Computed values

When a single interstitial Co atom in a-ZrSiO4 (net charge +1, mean of per-cell minimum-energy sites) is calculated with DFT-r2SCAN (remark: a learned potential made the glass), the Bader charge of Co is 0.91 e and the net spin moment is 2 μB.
When the reaction HfCp2Cl2* + SiH3* → HfCp2Cl* + SiH3Cl* on Si-terminated HfSi(210) (axes b < c < a) is calculated with optB88-vdW//rev-vdW-DF2 (remark: this method puts whole depositions too far uphill), the reaction energy (each species adsorbed separately) is 0.61 eV.
When the C interstitial near the Al2O3/4H-SiC(0001) interface (1.1 Å deep in a-Al2O3 on Si-face 4H-SiC (0001), interface 1, bonded to 1 Al and 2 O in charge state +2, to 3 Al and 1 O in charge state -2) is calculated with DFT-HSE06 (remark: one site in one model; a metastable level; includes a wider rearrangement of the stack; its depth differs with its charge; this method missed its lab check), the transition level above valence band of 4H-SiC (0/-1) is 2.66 eV, the transition level below conduction band of 4H-SiC (0/-1) is 0.48 eV, the transition level above valence band of amorphous Al2O3 (0/-1) is 4.37 eV and the transition level below conduction band of amorphous Al2O3 (0/-1) is 1.07 eV.
We ran DFT-r2SCAN on Cd solute at the (11-21)[1-100] symmetrical tilt grain boundary in hcp Ti (Ti-site substitution at the loosest site, GB area per solute 0.74 nm²) (remark: this method missed its lab check) and found that its segregation energy from a substitutional site in bulk Ti (negative if bound) is 0.01 eV.
When an adlayer of atomic P on Al/Ru-terminated RuAl(110) (1.01 nm² cell) is calculated with r2SCAN+rVV10//rev-vdW-DF2 (remark: not checked against measurements; at best metastable in rev-vdW-DF2; the slab's lower magnetic state isn't used), the mean formation energy per adsorbate (16.8 per nm², against PH3(g) and H2(g)) is -0.82 eV.
When cleavage fracture on (001) planes in tetragonal FeNi (space group P4/mmm, no. 123) (L1_0 phase, Ni/Fe terminations, interlayer spacing of 1.77 Å at the cleavage plane) is calculated with DFT-PBEsol, the density of broken bonds is 65.6 per nm² and the longitudinal elastic stiffness along the plane's normal is 341 GPa.
We ran RPBE//rev-vdW-DF2 on CH3I adsorbed on Al/Cu-terminated θ-CuAl2(101) (remark: the same calculation in rev-vdW-DF2 missed its lab check) and found that its adsorption energy (negative if bound) is 0.04 eV and its formation energy (against CH4(g), HI(g) and H2(g)) is 0.78 eV.
When the etch step F2(g) → F (on 1 O) + F (on 1 W) (F2 breaking its F-F bond) on clean (001) facet of m-WO3 (in-plane supercell area: 1.08 nm2) is calculated with HSE06-D3(BJ)//r2SCAN+rVV10 (remark: not checked against measurements; a lower path may exist), the activation barrier (from the adsorbed state) is 0.74 eV, the transition-state energy (relative to the separated reactants) is 0.66 eV, the reverse barrier is 1.61 eV and the overall barrier (largest rise from any state to a later one) is 0.74 eV.
We ran r2SCAN with half a core hole on an O atom (neighbours Zn at 1.95 Å (which has 4 O), Zn at 1.99 Å (4 O), In at 2.14 Å (5 O), In at 2.52 Å (6 O); 3.9 Å from the defect) at an O vacancy (charge +2; the missing O was bonded to 4 In; nearest metals In at 2.3 Å, In at 2.4 Å, In at 2.5 Å, In at 2.8 Å and Zn at 3.4 Å) in amorphous In-Zn-O with In:Zn = 2:1 (remark: such values missed their lab check; a learned potential made the glass) and found that its shift of the onset of the O K-edge absorption (relative to the same atom without the defect) is 0.14 eV and its shift of the centroid of the O K-edge absorption (relative to the same atom without the defect) is -0.11 eV.
We ran RPBE on a single silver adatom at a close-packed step of Nb(110) (remark: the slab's magnetism may be an artefact) and found that its energy at the step's foot relative to the terrace is -0.238 eV.
When a Ga atom (with a share of the trapped electrons; neighbours O at 1.88, 1.97, 2.08 and 2.08 Å; nearest metal Ga at 2.54 Å; 1.65 Å from the defect) at an O vacancy (charge 0; the missing O was bonded to 3 Ga; nearest metals Ga at 1.4 Å, Ga at 1.7 Å, Ga at 2.3 Å, Ga at 3.0 Å and Ga at 3.6 Å) in non-crystalline Ga2O3 is calculated with DFT-r2SCAN (remark: a learned potential made the glass), the gain of s electrons in the atom's sphere (relative to the same atom without the defect) is 0.07.
We ran transition-state theory on r2SCAN+rVV10 on the reaction O-H* + Al2Cl6 → O-Al2Cl5* + HCl (first ligand exchange) on hydroxylated α-Al2O3(0001) (15.3 bridging OH nm⁻²) (computational cell spanning 1.37 nm^2) (remark: this method missed its lab check on barriers; a barrierless path may exist; a higher saddle may lie on the way) and found that its log10 of the rate constant of crossing the barrier in s⁻¹ (from the adsorbed state, 100 °C) is -1.2, its log10 of the rate constant of crossing the barrier in s⁻¹ (from the adsorbed state, 200 °C) is 1.9, its log10 of the rate constant of crossing the barrier in s⁻¹ (from the adsorbed state, 300 °C) is 3.9 and its log10 of the rate constant of crossing the barrier in s⁻¹ (from the adsorbed state, 400 °C) is 5.3.
We ran r2SCAN+rVV10 on a surface O atom (bonded to 3 Zn, and to Sn of the adsorbate; 0.1 Å below the adsorbate-free surface's top heavy atom) beside the adsorbed product of the step Sn(NMe2)4 → Sn(NMe2)3* + NMe2* on bare wurtzite ZnO(10-10) (coverage 0.75 per nm²) (remark: the product may have lower forms) and found that its shortest bond length O-Zn is 1.99 Å, its longest bond length O-Zn is 2.03 Å and its bond length O-Sn (to the adsorbate) is 2.09 Å.
When an In atom (with a share of the trapped electrons; neighbours O at 2.11, 2.18 and 2.20 Å; nearest metal In at 2.77 Å; 2.84 Å from the defect) at interstitial H (charge -1; as a hydroxyl; nearest metals Ga at 2.5 Å, Ga at 2.5 Å, In at 2.6 Å, In at 2.7 Å and In at 2.8 Å) in amorphous mixed oxide of indium, gallium and zinc in the atomic proportions 4:1:1 is calculated with LAK ΔSCF on r2SCAN geometries (remark: not checked against measurements; a learned potential made the glass; the structure isn't a minimum in HSE06; metals trap two of the electrons, and in HSE06 such forms are almost never as stable as charge +1; without the cell's charged background, about 0.2 eV higher per unit of positive charge), the core-level In 3d binding-energy shift (relative to its element's mean in the defect-free film) is 0.16 eV.
When a C atom (in a molecule with no bond to the surface; bonded to 3 H and C) of intact adsorbed EtCOOH on β-Si3N4(0001) slab terminated by 6.0 NH2 and 6.0 NH per square nanometer of surface (θ = 0.67 nm⁻²) is calculated with r2SCAN on r2SCAN+rVV10 geometries, the Bader charge of C (ground state) is 0.03 e, the Bader charge of C (with the core hole, counting its charge) is -1.10 e and the adsorbate's gain of Bader electrons with the core hole (which overstates the charge transfer) is 0.07.
When Ge-Ge bond cleavage in Ge(OH)F2-GeH3 (a cluster model of germanium) by HF2⁻ in aqueous solution (3 extra explicit H2O, [etchant] = 1 M, associative alternative to the lowest pathway found) is calculated with ωB97M-V/SMD//B3LYP-D4 (remark: this method missed its lab check; rough, as a constrained structure stands in for a saddle; ωB97M-V's barriers for Ge and SiGe are far above those from measured etch rates), the Gibbs energy barrier at 25 °C (largest rise from the reactants or any minimum reached first) is 139.3 kJ/mol.
When the band of the Si-O stretch of OH bonded to Si (mixed with the motion of the slab's own bonds; 2 modes per cell) at the reacting site before the step O-HfBr3* + NH3 → O-HfBr2(NH2)* + HBr (earlier: HfBr4 binds at O-H and loses Br as HBr) on α-cristobalite SiO2(101) with 4.9 single silanols per nm² (1.6 nm² cell) is calculated with HSE06-D3(BJ) (remark: such values missed their lab check in r2SCAN+rVV10), the harmonic wavenumber (intensity-weighted mean) is 986 cm-1.
When an O atom (of a hydroxyl; neighbours Zn at 2.05 Å (which has 4 O), In at 2.16 Å (6 O), In at 2.57 Å (6 O); H at 0.968 Å; 0.97 Å from the defect) at interstitial H (charge +1; as a hydroxyl; nearest metals Zn at 2.4 Å, In at 2.6 Å, In at 2.7 Å, Ga at 2.9 Å and In at 3.4 Å) in reduced-density amorphous InGaZnO4 (ρ = 5.53 g cm⁻³) (spectrum broadened by 1 eV, photon energies calibrated using the experimental ZnO peak) is calculated with LAK with a full core hole on r2SCAN geometries (remark: such values missed their lab check; a learned potential made the glass; includes a lasting rearrangement of the glass), the onset of the O K-edge absorption (where the cross-section reaches 0.25 Mb) is 532.99 eV, the centroid of the O K-edge absorption (over 528 to 548 eV) is 539.24 eV, the peak energy of the O K-edge absorption (1st of 3 peaks) is 535.4 eV, the peak energy of the O K-edge absorption (2nd of 3 peaks) is 540.4 eV and the peak energy of the O K-edge absorption (3rd of 3 peaks) is 542.6 eV.
When the reaction Me* → CH2* + H* (ligand's decomposition on a metal; following CH4 → Me* + H) on bare Ta(110) (1.23 nm² cell) is calculated with r2SCAN+rVV10, the C-H distance at the transition state (a bond that the reaction breaks) is 1.46 Å and the lower bound on the transition state's imaginary frequency is 947 cm-1.
We ran r2SCAN-D4//ωB97X-D3(BJ) on the gas-phase dissociative ionization e⁻ + ZrF2(NMe2)2 → ZrF2(NMe2) + NMe2⁺ (rearranged) + 2 e⁻ (remark: not checked against measurements) and found that its thermochemical threshold energy at 0 K is 9.51 eV.
When the reaction H2O(g) → O(surface) + H2(g) on H-passivated 4H-SiC(000-1), one H on each outermost C, after 6.1 O per nm² have been taken up (in-plane supercell area: 0.98 nm2) is calculated with r2SCAN+rVV10 (remark: this method missed its lab check on metals; a rebuilt layer, which a real surface needn't reach; on the hexagonally stacked one of this polytype's two terraces; this coverage is unstable against its neighbours, or a lower structure was missed), the mean reaction energy (from zero up to this coverage) is 0.10 eV.
When [Ca(NH2OH)(OH)(H2O)6]⁺(aq) (dodecahedral, singlet, ligand bound by 1 amine N, protonated at O on N; ligand, in any protonation state: hydroxylamine) is calculated with B3LYP-D4/C-PCM with 12 explicit outer waters, the mean bond length from Ca to the ligand's amine N is 2.671 Å, the mean bond length from Ca to hydroxide is 2.369 Å, the mean bond length from Ca to water is 2.535 Å, the number of hydrogen bonds donated to the outer waters is 10 and the number of hydrogen bonds accepted from the outer waters is 5.
When a Rh-on-Zr substitution in monoclinic zirconium(IV) oxide (charge +1, spin 1, about C1 symmetry, nucleus: Zr with 7 O at 2.03 to 2.32 Å, 3.45 Å from the atom with the most spin) is calculated with r2SCAN on HSE06 geometries (remark: hardly checked against measurements for such a metal; the isotropic part lacks core polarization; in a test radical the isotropic part was over 25% off the all-electron value), the axial ⁹¹Zr hyperfine coupling b (A∥ = a + 2b) is -0.86 MHz.
We ran HISS on a Si dangling bond (backed by three Si, a centre of the Pb family) near the interface of SiO2 on biaxially strained Si0.75Ge0.25(110) (in-plane lattice constant of Si) (0.9 Å into the Si0.75Ge0.25 from interface 1, total charge 0, reaction: Si• + H2S → Si-SH + H) (remark: one path at one site in one model; the bonds that change differ from those named; the released atom ends up bonded, not free; the products have a lower arrangement; not checked against measurements) and found that its energy of the final state relative to the neutral dangling bond alone and H2S in the gas is 0.64 eV.